Computed values

* VIrGe (vanadium iridium germanide) [P-6m2], 193Ir Mössbauer parameters: r²SCAN Mössbauer quadrupole splitting of iridium 1.40 mm/s, EFG Vzz (Ir) 9.09 ×10²¹ V/m², quadrupole asymmetry parameter for iridium 0.00
* Ba6RhPd2Au [R3], 197Au Mössbauer spectrum: r²SCAN Mössbauer quadrupole splitting of gold -0.83 mm/s, EFG Vzz (Au) -7.80 ×10²¹ V/m², quadrupole asymmetry parameter for gold 0.00
* Ba4Ti2IrO10 (barium titanium iridium oxide) [Cmce], 193Ir Mössbauer parameters: r²SCAN Mössbauer quadrupole splitting of iridium -4.90 mm/s, EFG Vzz (Ir) -29.3 ×10²¹ V/m², quadrupole asymmetry parameter for iridium 0.73
* intermetallic ZrRhIrPt [Pmmm], 193Ir Mössbauer parameters: r²SCAN Mössbauer quadrupole splitting of iridium -1.16 mm/s, EFG Vzz (Ir) -7.52 ×10²¹ V/m², quadrupole asymmetry parameter for iridium 0.03